First-principles data

HSE gives Ga substitutional at the S site of freestanding single-layer 2H-MoS2 (remark: not checked against measurements) a q = 0 formation energy w.r.t. solid Ga and α-S of 3.23 eV.
r2SCAN+rVV10 gives boron atom replacing sulfur in a free-standing 1T-HfS2 monolayer (remark: depends on the cell's size; a lower bound, as the guest's own compounds aren't counted; not checked against measurements) a formation energy of the neutral defect (Hf-rich, B from α-B) of 3.17 eV and a formation energy of the neutral defect (S-rich, B from α-B) of 5.78 eV.
r2SCAN+rVV10 gives Y adatom on a freestanding 2H-MoSe2 monolayer (remark: the same atoms are lower as another defect; not checked against measurements) a neutral formation energy referenced to hcp Y of 2.13 eV.
HSE predicts that H on S's site in free-standing monolayer 2H-WS2 (remark: not checked against measurements) has a ΔHf of the neutral defect from H2 gas and α-S of 2.90 eV.
HSE gives Au substitutional at the Te site of freestanding single-layer 2H-MoTe2 (remark: not checked against measurements) a formation energy when neutral (from fcc Au and solid Te) of 2.41 eV.
r2SCAN+rVV10 predicts that molybdenum atom replacing zirconium in a free-standing 1T-ZrSe2 monolayer (remark: not checked against measurements) has a formation energy when neutral (from bcc Mo and hcp Zr) of 3.89 eV.
HSE gives a complex of two neighboring O_Se defects, one in each Se plane, in free-standing single-layer 2H-WSe2 (remark: not checked against measurements) an uncharged-defect formation energy (μ from O2 gas and solid Se) of -2.97 eV.
rev-vdW-DF2 predicts that Cu_ad on free-standing ML InSe (remark: the same atoms are lower as another defect; not checked against measurements) has an E_f(q = 0), μ_Cu = μ(fcc Cu) of 2.02 eV.
r2SCAN+rVV10 predicts that a vacancy of S beside a vacancy of S in the same plane in free-standing monolayer WSSe (Janus 2H) (remark: not checked against measurements) has a neutral-defect formation energy with μ_S from α-S of 6.69 eV.
HSE predicts that substitutional Sn on the S site in a freestanding pentagonal PdS2 monolayer (remark: depends on the cell's size; a hybrid suits the metal reservoir poorly; a lower bound, as the guest's own compounds aren't counted; not checked against measurements) has a formation energy of the neutral defect (S-rich, Sn from α-Sn) of 1.22 eV and a formation energy of the neutral defect (Pd-rich, Sn from α-Sn) of 0.58 eV.
rev-vdW-DF2 predicts that an adatom of O on free-standing monolayer 1T-SnS2 (remark: the same atoms are lower as another defect; not checked against measurements) has an uncharged-defect formation energy (μ from O2 gas) of -0.88 eV.
rev-vdW-DF2 predicts that In substituting for N in free-standing single-layer h-BN (remark: not checked against measurements) has a formation energy when neutral (from solid In and N2 gas) of 8.26 eV.
HSE predicts that Zr on Hf's site in free-standing monolayer 1T-HfSe2 (remark: not checked against measurements) has a formation energy when neutral (from hcp Zr and hcp Hf) of -0.05 eV.
rev-vdW-DF2 predicts that rhodium atom replacing platinum in a free-standing 1T-PtSe2 monolayer (remark: a lower bound, as the guest's own compounds aren't counted; not checked against measurements) has a formation energy of the neutral defect under Pt-rich conditions, with μ_Rh referenced to fcc Rh of 0.60 eV and a formation energy of the neutral defect under Se-rich conditions, with μ_Rh referenced to fcc Rh of -0.28 eV.